Simulation summary

We ran DFT-HSE06 on trigonal Fe-Co compound FeCo2(11-20) surface (P-3m1, trigonal) (7.9 Å thick film) and found that its total magnetic moment per atom is 2.29 μB per atom.
We ran DFT-PBEsol on hexagonal GdPdSb (gadolinium palladium antimonide) (P63mc, hexagonal) and found that its total magnetic moment per atom is 2.33 μB per atom.
When tetragonal YCoSb2 (yttrium cobalt antimonide) (P4/nmm, tetragonal) is calculated with optB88-vdW, the total magnetic moment per atom is 0.22 μB per atom.
We ran optPBE-vdW on tetragonal Fe-Ir compound Fe5Ir4 (I4/mmm, tetragonal) and found that its total magnetic moment per atom is 1.31 μB per atom.
When tetragonal Ti-Ni-Zn compound Ti4NiZn(110) surface (P4/mmm, tetragonal) (6.3 Å thick film) is calculated with r2SCAN+rVV10, the total magnetic moment per atom is 0.51 μB per atom.
We ran LDA+SOC on rhombohedral PbSnFeLiO6 (R3, rhombohedral) and found that its total magnetic moment per atom is 0.13 μB per atom.
When monoclinic FeCsI2Br (C2/m, monoclinic) is calculated with DFT-r2SCAN, the total magnetic moment per atom is 0.80 μB per atom.
When a (10-10) slab of hexagonal CoO (cobalt oxide) (P63mc, hexagonal) (7.0 Å thick film) is calculated with PBEsol+SOC (remark: not the ground state), the total magnetic moment per atom is 1.18 μB per atom.
We ran DFT-PBEsol on a (101) slab of tetragonal BaCo6As4 (barium cobalt arsenide) (I4/mmm, tetragonal) (3.7 Å thick film) (remark: doubtful) and found that its total magnetic moment per atom is 0.15 μB per atom.
When monoclinic NiMnLa2O6(010) surface (10.8 Å thick film) is calculated with HSEsol, the total magnetic moment per atom is 0.50 μB per atom.
When a (10-11) slab of rhombohedral Cr2Rh2C (chromium rhodium carbide) (R-3m, rhombohedral) (7.0 Å thick film) is calculated with DFT-r2SCAN (remark: doubtful), the total magnetic moment per atom is 0.23 μB per atom.
We ran DFT-HSE06 on trigonal Co-Ag-Cu compound CoAg3Cu2(11-20) surface (P3m1, trigonal) (5.4 Å thick film) and found that its total magnetic moment per atom is 0.34 μB per atom.